Relaxed structures from a DFT study of interstitial Ca at the Frank partial of interstitial type in Si (Fd-3m)

They can include metastable forms and reference structures, such as a clean host or a free molecule. Learned potentials proposed many of the starting structures, and made any amorphous part.

The defect in the dipole's cell (CaSi624, charge +1, net moment 1 μB), relaxed in r2SCAN:
625
Lattice="20.0514 -20.3168 -0.0005 20.2121 20.3168 -0.0013 0 0 15.3992" pbc="T T T"
Si 25.356 -12.394 0.02
Si 18.642 -9.758 0.017
Si 14.112 -9.151 0.003
Si 20.891 -9.016 0.038
Si 14.132 -6.761 0.043
Si 25.541 6.8 0.036
Si 18.798 9.02 0.038
Si 25.581 9.19 0.001
Si 21.046 9.77 0.017
Si 14.341 12.395 0.017
Si 25.37 -10.051 0.058
Si 27.655 -9.524 0.102
Si 27.651 -7.143 0.116
Si 20.908 -6.668 0.078
Si 29.919 -6.574 0.127
Si 23.186 -5.99 0.098
Si 16.365 -5.894 0.067
Si 23.213 -3.62 0.137
Si 16.376 -3.516 0.118
Si 11.8 -2.806 0.12
Si 18.652 -2.739 0.127
Si 21.013 2.746 0.126
Si 23.283 3.534 0.113
Si 16.442 3.606 0.14
Si 23.314 5.914 0.065
Si 16.489 5.981 0.099
Si 9.774 6.562 0.132
Si 18.767 6.67 0.078
Si 12.038 7.142 0.119
Si 12.038 9.523 0.102
Si 14.322 10.053 0.057
Si 29.946 -4.179 0.159
Si 25.497 -2.931 0.16
Si 18.698 -0.368 0.192
Si 20.969 0.374 0.19
Si 14.158 2.896 0.167
Si 9.755 4.165 0.177
Si 25.417 -0.524 0.266
Si 27.659 0.169 0.347
Si 14.171 0.476 0.28
Si 11.913 -0.292 0.424
Si 8.305 -1.339 1.472
Si 31.675 1.348 1.452
Si 33.787 -1.15 1.646
Si 6.018 -1.136 1.597
Si 33.906 1.111 1.614
Si 19.763 -19.147 1.748
Si 35.893 -1.975 1.733
Si 5.959 1.125 1.655
Si 3.851 1.957 1.738
Si 37.83 1.984 1.73
Si 22.097 18.348 1.731
Si 19.95 19.158 1.748
Si 17.565 -15.992 1.835
Si 6.394 -4.769 1.84
Si 8.51 -3.634 1.84
Si 31.287 3.713 1.824
Si 33.38 4.831 1.835
Si 22.138 16.007 1.834
Si 24.118 -16.06 1.869
Si 19.76 -15.201 1.854
Si 26.44 -13.252 1.944
Si 13.085 -13.166 1.866
Si 19.751 -12.871 1.897
Si 15.273 -12.213 1.887
Si 21.987 -12.146 1.919
Si 15.271 -9.858 1.925
Si 10.806 -9.558 1.891
Si 17.5 -9.013 1.946
Si 10.862 -7.185 1.887
Si 33.345 -4.744 1.893
Si 35.644 -4.268 1.868
Si 6.362 4.74 1.898
Si 28.822 7.232 1.883
Si 22.195 9.033 1.946
Si 28.891 9.604 1.889
Si 24.423 9.891 1.924
Si 17.71 12.151 1.918
Si 24.438 12.248 1.886
Si 19.945 12.881 1.896
Si 13.257 13.248 1.942
Si 26.623 13.222 1.866
Si 19.945 15.212 1.852
Si 28.738 -10.441 2.031
Si 22.004 -9.812 1.961
Si 24.281 -9.19 1.986
Si 31.005 -7.499 2.04
Si 24.296 -6.829 2.021
Si 17.513 -6.652 1.988
Si 26.579 -6.22 2.047
Si 12.977 -6.019 1.971
Si 19.774 -5.884 2.007
Si 12.968 -3.587 2.035
Si 19.8 -3.522 2.049
Si 15.225 -2.731 2.05
Si 24.418 2.737 2.049
Si 19.868 3.53 2.049
Si 26.637 3.66 2.033
Si 19.907 5.894 2.006
Si 26.7 6.078 1.967
Si 13.104 6.208 2.047
Si 22.167 6.671 1.987
Si 15.384 6.827 2.021
Si 8.692 7.496 2.042
Si 15.409 9.19 1.985
Si 17.685 9.817 1.96
Si 10.954 10.439 2.031
Si 26.598 -3.815 2.084
Si 28.893 -3.236 2.134
Si 22.086 -2.797 2.067
Si 22.099 -0.421 2.126
Si 17.562 0.423 2.124
Ca 29.154 1.941 2.076
Si 17.583 2.799 2.067
Si 10.788 3.157 2.136
Si 13.066 3.802 2.083
Si 15.299 -0.338 2.177
Si 24.36 0.341 2.181
Si 10.878 0.72 2.424
Si 28.794 -0.829 2.463
Si 8.829 -0.069 3.335
Si 30.942 0.033 3.296
Si 5.043 -1.929 3.544
Si 32.597 -1.623 3.574
Si 2.889 -1.159 3.647
Si 7.158 1.596 3.575
Si 34.722 1.957 3.593
Si 20.77 -18.342 3.68
Si 36.86 -1.148 3.665
Si 2.854 1.154 3.663
Si 36.863 1.167 3.662
Si 18.945 18.35 3.681
Si 20.834 -16 3.775
Si 23.05 -15.262 3.797
Si 16.481 -15.217 3.77
Si 16.43 -12.896 3.812
Si 23.077 -12.949 3.842
Si 18.644 -12.095 3.827
Si 11.957 -10.208 3.816
Si 9.712 -6.535 3.802
Si 5.19 -4.218 3.756
Si 9.734 -4.148 3.788
Si 32.256 -3.9 3.815
Si 7.444 3.881 3.819
Si 29.977 4.242 3.823
Si 34.525 4.242 3.772
Si 29.992 6.611 3.792
Si 32.127 7.75 3.798
Si 27.743 10.252 3.816
Si 21.056 12.111 3.825
Si 27.794 12.615 3.795
Si 23.269 12.92 3.807
Si 16.621 12.95 3.843
Si 23.233 15.241 3.765
Si 16.657 15.262 3.801
Si 18.871 16.008 3.774
Si 25.356 -12.394 3.871
Si 25.37 -10.051 3.909
Si 18.644 -9.755 3.869
Si 14.115 -9.148 3.854
Si 20.893 -9.012 3.889
Si 14.133 -6.759 3.892
Si 20.913 -6.663 3.929
Si 16.366 -5.893 3.917
Si 23.314 5.913 3.916
Si 16.489 5.981 3.949
Si 18.767 6.67 3.928
Si 25.542 6.798 3.895
Si 18.798 9.02 3.889
Si 25.582 9.188 3.853
Si 21.046 9.77 3.867
Si 14.322 10.053 3.908
Si 14.341 12.396 3.871
Si 27.655 -9.525 3.953
Si 27.652 -7.143 3.971
Si 29.921 -6.575 3.985
Si 23.192 -5.981 3.95
Si 29.943 -4.182 4.041
Si 23.224 -3.607 3.99
Si 16.377 -3.515 3.968
Si 25.511 -2.909 4.021
Si 11.8 -2.806 3.97
Si 18.652 -2.739 3.979
Si 18.697 -0.368 4.043
Si 20.968 0.374 4.044
Si 21.013 2.746 3.979
Si 14.159 2.896 4.017
Si 23.283 3.534 3.971
Si 16.443 3.606 3.99
Si 9.755 4.165 4.026
Si 9.774 6.562 3.982
Si 12.038 7.142 3.969
Si 12.038 9.523 3.953
Si 25.484 -0.491 4.129
Si 14.172 0.476 4.13
Si 27.756 2.951 4.114
Si 11.914 -0.293 4.274
Si 27.734 0.267 4.314
Si 8.305 -1.339 5.322
Si 31.398 1.346 5.305
Si 6.018 -1.137 5.447
Si 33.753 -1.117 5.521
Si 5.959 1.125 5.505
Si 33.686 1.143 5.45
Si 19.774 -19.148 5.608
Si 35.862 -1.952 5.59
Si 3.85 1.956 5.589
Si 37.845 1.984 5.597
Si 22.099 18.348 5.582
Si 19.953 19.157 5.602
Si 24.118 -16.061 5.719
Si 17.568 -15.991 5.691
Si 19.761 -15.2 5.706
Si 13.073 -13.197 5.72
Si 19.753 -12.869 5.749
Si 15.258 -12.224 5.739
Si 10.807 -9.561 5.742
Si 10.861 -7.187 5.737
Si 6.393 -4.769 5.69
Si 35.633 -4.251 5.718
Si 8.509 -3.634 5.69
Si 31.188 3.645 5.703
Si 6.362 4.74 5.748
Si 33.302 4.792 5.695
Si 28.833 7.224 5.741
Si 28.893 9.599 5.74
Si 24.437 12.249 5.736
Si 19.944 12.882 5.747
Si 26.622 13.222 5.715
Si 19.945 15.213 5.704
Si 22.139 16.007 5.685
Si 26.44 -13.252 5.795
Si 21.988 -12.144 5.77
Si 15.266 -9.866 5.776
Si 22.006 -9.809 5.811
Si 24.283 -9.185 5.836
Si 17.496 -9.016 5.797
Si 17.512 -6.654 5.838
Si 12.977 -6.021 5.821
Si 33.338 -4.739 5.752
Si 26.698 6.091 5.834
Si 22.168 6.671 5.839
Si 22.195 9.033 5.796
Si 15.409 9.19 5.835
Si 17.685 9.816 5.811
Si 24.423 9.892 5.776
Si 17.711 12.15 5.77
Si 13.255 13.252 5.796
Si 28.739 -10.442 5.881
Si 31.004 -7.501 5.896
Si 24.302 -6.823 5.872
Si 26.583 -6.209 5.898
Si 19.774 -5.884 5.857
Si 26.616 -3.802 5.935
Si 12.967 -3.588 5.885
Si 19.802 -3.521 5.899
Si 22.088 -2.794 5.919
Si 15.224 -2.732 5.9
Si 24.41 2.74 5.913
Si 17.583 2.799 5.918
Si 19.867 3.531 5.901
Si 13.065 3.802 5.932
Si 19.907 5.894 5.857
Si 13.104 6.208 5.897
Si 15.383 6.827 5.871
Si 8.692 7.496 5.891
Si 10.954 10.438 5.883
Si 28.896 -3.163 5.99
Si 22.107 -0.418 5.974
Si 15.298 -0.338 6.027
Si 24.372 0.343 6.031
Si 17.562 0.423 5.975
Si 10.788 3.157 5.985
Si 26.623 3.674 6.006
Si 28.813 -0.724 6.293
Si 10.878 0.72 6.273
Si 8.831 -0.07 7.184
Si 30.868 0.08 7.175
Si 5.044 -1.929 7.395
Si 32.536 -1.59 7.428
Si 7.161 1.596 7.423
Si 34.657 1.943 7.399
Si 20.777 -18.342 7.536
Si 2.89 -1.16 7.498
Si 36.853 -1.143 7.514
Si 2.86 1.153 7.517
Si 36.813 1.17 7.494
Si 18.939 18.353 7.529
Si 20.834 -15.999 7.626
Si 23.05 -15.261 7.647
Si 16.465 -15.224 7.618
Si 5.19 -4.219 7.606
Si 9.732 -4.149 7.638
Si 29.952 4.171 7.645
Si 34.507 4.234 7.608
Si 32.113 7.73 7.647
Si 27.793 12.615 7.645
Si 23.233 15.243 7.615
Si 16.651 15.27 7.647
Si 18.866 16.01 7.623
Si 16.425 -12.902 7.66
Si 23.077 -12.948 7.692
Si 25.357 -12.393 7.72
Si 18.64 -12.097 7.677
Si 11.952 -10.224 7.667
Si 18.643 -9.757 7.718
Si 14.11 -9.157 7.704
Si 20.893 -9.011 7.739
Si 14.13 -6.765 7.742
Si 9.712 -6.537 7.652
Si 32.248 -3.876 7.668
Si 7.445 3.881 7.668
Si 29.984 6.561 7.651
Si 18.797 9.02 7.739
Si 25.579 9.196 7.708
Si 21.045 9.771 7.717
Si 27.743 10.252 7.667
Si 21.056 12.112 7.675
Si 14.34 12.397 7.721
Si 23.268 12.922 7.657
Si 16.619 12.956 7.691
Si 25.371 -10.05 7.758
Si 27.655 -9.523 7.802
Si 27.652 -7.141 7.819
Si 20.916 -6.661 7.778
Si 29.916 -6.562 7.832
Si 23.195 -5.975 7.799
Si 16.364 -5.896 7.767
Si 23.234 -3.6 7.839
Si 16.376 -3.517 7.818
Si 11.799 -2.808 7.819
Si 18.652 -2.74 7.828
Si 21.01 2.747 7.833
Si 27.89 2.823 7.841
Si 23.278 3.533 7.832
Si 16.44 3.606 7.839
Si 23.317 5.914 7.768
Si 16.488 5.981 7.799
Si 9.775 6.561 7.831
Si 18.766 6.67 7.778
Si 25.544 6.809 7.756
Si 12.039 7.142 7.819
Si 12.038 9.522 7.803
Si 14.322 10.054 7.758
Si 29.936 -4.165 7.879
Si 25.52 -2.893 7.868
Si 18.699 -0.368 7.891
Si 20.972 0.375 7.892
Si 14.156 2.896 7.866
Si 9.756 4.165 7.876
Si 25.505 -0.472 7.981
Si 14.17 0.475 7.979
Si 11.912 -0.293 8.124
Si 27.761 0.303 8.128
Si 8.308 -1.339 9.172
Si 31.392 1.355 9.168
Si 6.021 -1.136 9.296
Si 33.68 1.147 9.299
Si 19.753 -19.147 9.448
Si 35.85 -1.948 9.437
Si 33.74 -1.114 9.356
Si 5.966 1.125 9.355
Si 3.859 1.957 9.438
Si 37.817 1.982 9.43
Si 22.095 18.349 9.431
Si 19.948 19.159 9.45
Si 17.559 -15.993 9.536
Si 6.394 -4.77 9.54
Si 8.51 -3.634 9.54
Si 31.18 3.65 9.542
Si 33.297 4.788 9.538
Si 22.137 16.007 9.534
Si 24.121 -16.06 9.568
Si 19.755 -15.201 9.554
Si 26.442 -13.251 9.644
Si 13.071 -13.202 9.568
Si 19.751 -12.87 9.597
Si 15.256 -12.226 9.588
Si 21.986 -12.144 9.619
Si 15.265 -9.868 9.625
Si 10.806 -9.567 9.591
Si 17.495 -9.017 9.646
Si 10.86 -7.191 9.587
Si 33.335 -4.734 9.595
Si 35.63 -4.248 9.567
Si 6.364 4.74 9.597
Si 28.831 7.216 9.585
Si 22.193 9.034 9.646
Si 28.891 9.593 9.589
Si 24.418 9.901 9.625
Si 17.709 12.153 9.618
Si 24.435 12.255 9.587
Si 19.943 12.883 9.596
Si 26.623 13.221 9.566
Si 13.253 13.257 9.644
Si 19.943 15.214 9.553
Si 28.739 -10.441 9.73
Si 22.006 -9.809 9.66
Si 24.282 -9.184 9.685
Si 31.002 -7.497 9.739
Si 24.303 -6.822 9.72
Si 17.512 -6.655 9.687
Si 26.583 -6.205 9.746
Si 12.976 -6.024 9.67
Si 19.774 -5.884 9.706
Si 12.966 -3.59 9.734
Si 19.803 -3.521 9.748
Si 15.223 -2.733 9.749
Si 24.45 2.742 9.75
Si 19.859 3.531 9.748
Si 26.706 3.613 9.737
Si 19.905 5.894 9.706
Si 26.713 6.051 9.669
Si 13.104 6.208 9.747
Si 22.166 6.672 9.687
Si 15.383 6.828 9.721
Si 8.693 7.497 9.741
Si 15.409 9.191 9.685
Si 17.684 9.819 9.66
Si 10.954 10.441 9.73
Si 26.618 -3.798 9.781
Si 28.896 -3.152 9.833
Si 22.09 -2.792 9.766
Si 22.111 -0.417 9.823
Si 17.559 0.422 9.822
Si 17.577 2.798 9.767
Si 10.788 3.157 9.836
Si 13.065 3.801 9.783
Si 15.296 -0.339 9.876
Si 24.375 0.347 9.875
Si 28.811 -0.709 10.123
Si 10.878 0.72 10.123
Si 8.831 -0.07 11.035
Si 30.864 0.077 11.028
Si 5.045 -1.929 11.243
Si 34.66 1.944 11.244
Si 32.535 -1.588 11.274
Si 2.892 -1.159 11.344
Si 36.814 1.17 11.344
Si 7.161 1.596 11.276
Si 20.776 -18.341 11.371
Si 36.848 -1.143 11.361
Si 2.859 1.153 11.358
Si 18.935 18.353 11.378
Si 20.835 -15.999 11.471
Si 23.051 -15.261 11.495
Si 16.462 -15.224 11.466
Si 16.424 -12.902 11.508
Si 23.078 -12.948 11.54
Si 18.639 -12.097 11.526
Si 11.951 -10.225 11.518
Si 9.712 -6.538 11.503
Si 5.19 -4.218 11.455
Si 9.733 -4.149 11.488
Si 32.251 -3.875 11.516
Si 7.445 3.882 11.519
Si 29.951 4.174 11.486
Si 34.503 4.233 11.452
Si 29.982 6.562 11.5
Si 32.112 7.728 11.495
Si 25.579 9.193 11.547
Si 27.745 10.247 11.517
Si 21.056 12.112 11.524
Si 27.794 12.612 11.496
Si 23.267 12.923 11.508
Si 16.618 12.957 11.54
Si 23.233 15.243 11.465
Si 16.65 15.271 11.495
Si 18.866 16.011 11.473
Si 25.357 -12.393 11.569
Si 25.371 -10.051 11.607
Si 18.643 -9.757 11.567
Si 14.109 -9.158 11.553
Si 20.892 -9.011 11.588
Si 14.13 -6.766 11.592
Si 20.915 -6.661 11.627
Si 23.195 -5.976 11.648
Si 16.363 -5.897 11.616
Si 23.316 5.913 11.613
Si 16.488 5.98 11.649
Si 18.766 6.67 11.628
Si 25.544 6.806 11.576
Si 18.797 9.02 11.588
Si 21.045 9.771 11.567
Si 14.321 10.056 11.608
Si 14.339 12.4 11.569
Si 27.655 -9.523 11.651
Si 27.652 -7.142 11.665
Si 29.917 -6.565 11.676
Si 29.94 -4.17 11.714
Si 23.233 -3.601 11.687
Si 16.375 -3.518 11.667
Si 25.52 -2.893 11.713
Si 11.799 -2.808 11.669
Si 18.65 -2.741 11.676
Si 18.694 -0.369 11.739
Si 20.964 0.374 11.734
Si 21.009 2.746 11.672
Si 27.888 2.823 11.654
Si 14.157 2.895 11.717
Si 23.278 3.531 11.654
Si 16.44 3.605 11.69
Si 9.756 4.166 11.726
Si 9.775 6.562 11.681
Si 12.039 7.143 11.668
Si 12.038 9.524 11.651
Si 25.506 -0.473 11.824
Si 14.17 0.475 11.829
Si 11.912 -0.293 11.974
Si 27.763 0.305 11.966
Si 8.305 -1.339 13.022
Si 31.394 1.357 13.015
Si 6.018 -1.136 13.146
Si 33.681 1.145 13.144
Si 33.739 -1.116 13.203
Si 5.959 1.125 13.204
Si 19.773 -19.148 13.291
Si 35.85 -1.948 13.287
Si 3.85 1.956 13.287
Si 37.845 1.985 13.263
Si 22.1 18.348 13.278
Si 19.955 19.158 13.293
Si 24.119 -16.061 13.418
Si 17.569 -15.992 13.378
Si 19.762 -15.2 13.401
Si 13.071 -13.198 13.417
Si 19.753 -12.869 13.445
Si 15.256 -12.225 13.436
Si 10.806 -9.564 13.441
Si 10.861 -7.189 13.438
Si 6.393 -4.769 13.389
Si 33.336 -4.733 13.444
Si 35.631 -4.249 13.417
Si 8.509 -3.634 13.39
Si 31.179 3.65 13.385
Si 6.362 4.74 13.447
Si 33.296 4.792 13.385
Si 28.835 7.215 13.436
Si 28.894 9.593 13.443
Si 24.437 12.249 13.435
Si 19.944 12.882 13.445
Si 26.622 13.222 13.415
Si 19.944 15.213 13.401
Si 22.138 16.007 13.384
Si 26.441 -13.252 13.493
Si 21.988 -12.144 13.468
Si 15.265 -9.867 13.475
Si 22.007 -9.809 13.509
Si 24.283 -9.185 13.533
Si 17.495 -9.017 13.495
Si 17.511 -6.656 13.537
Si 12.977 -6.022 13.52
Si 26.629 3.669 13.478
Si 26.698 6.088 13.505
Si 22.167 6.671 13.534
Si 22.195 9.033 13.494
Si 15.409 9.19 13.534
Si 17.684 9.817 13.509
Si 24.422 9.892 13.472
Si 17.711 12.151 13.465
Si 13.253 13.258 13.494
Si 28.739 -10.441 13.579
Si 31.003 -7.499 13.585
Si 24.302 -6.823 13.569
Si 26.585 -6.208 13.593
Si 19.772 -5.886 13.555
Si 26.618 -3.8 13.625
Si 12.967 -3.589 13.585
Si 19.799 -3.524 13.597
Si 22.084 -2.798 13.613
Si 15.224 -2.732 13.599
Si 24.411 2.739 13.586
Si 17.582 2.798 13.616
Si 19.867 3.53 13.596
Si 13.065 3.802 13.633
Si 19.907 5.893 13.555
Si 13.104 6.208 13.597
Si 15.383 6.827 13.57
Si 8.692 7.496 13.591
Si 10.954 10.44 13.579
Si 28.906 -3.172 13.671
Si 22.093 -0.421 13.666
Si 15.298 -0.339 13.727
Si 24.35 0.34 13.705
Si 17.561 0.423 13.673
Si 10.788 3.158 13.686
Si 28.829 -0.735 13.951
Si 10.877 0.721 13.973
Si 8.829 -0.069 14.884
Si 30.878 0.095 14.888
Si 5.043 -1.929 15.093
Si 32.546 -1.586 15.131
Si 7.157 1.596 15.124
Si 34.711 1.953 15.058
Si 20.771 -18.342 15.226
Si 2.889 -1.159 15.195
Si 36.864 -1.145 15.203
Si 2.855 1.154 15.212
Si 36.856 1.17 15.177
Si 18.947 18.35 15.222
Si 20.834 -16 15.322
Si 23.05 -15.262 15.345
Si 16.481 -15.219 15.311
Si 5.19 -4.218 15.305
Si 9.733 -4.147 15.338
Si 29.946 4.186 15.326
Si 34.527 4.236 15.283
Si 32.116 7.74 15.343
Si 27.794 12.616 15.344
Si 23.233 15.241 15.315
Si 16.655 15.263 15.339
Si 18.87 16.008 15.321
Si 16.429 -12.898 15.354
Si 23.077 -12.949 15.39
Si 18.643 -12.097 15.374
Si 11.955 -10.215 15.368
Si 9.712 -6.535 15.352
Si 32.257 -3.876 15.371
Si 27.749 2.913 15.386
Si 7.444 3.881 15.369
Si 29.986 6.575 15.362
Si 27.742 10.253 15.364
Si 21.056 12.111 15.374
Si 23.269 12.92 15.357
Si 16.621 12.951 15.387
